Simulation summary

- InB3N4 (Imm2): vdW-DF-C09 (remark: doubtful: the gap is so narrow that the bands may be crossed or inverted) calculated lowest direct bandgap 0.679 eV
- Ga$_2$AlPAs$_2$ (P3m1, #156): PBE+D3 calculated lowest direct bandgap 0.810 eV
- Pb$_3$Ge$_3$WO$_{12}$ (R3, #146): PBEsol calculated lowest direct bandgap 3.706 eV
- Li$_2$AgF$_3$ (C2/m, #12): HSE06@PBE calculated lowest direct bandgap 4.107 eV